Simulation summary

1. low-density a-InGaZnO4 (ρ = 4.75 g/cm³), In atom (bonded to 6 O; 2.02 Å from the defect) at an O vacancy (charge +2; the missing O was bonded to 1 In and 3 Zn; nearest metals In at 2.0 Å, Zn at 2.0 Å, Zn at 2.3 Å, Zn at 3.1 Å and Zn at 3.2 Å): HSE06 on r2SCAN geometries (remark: such values missed their lab check, which had only other elements; a learned potential made the glass) quadrupole coupling C_Q of ¹¹⁵In 225 MHz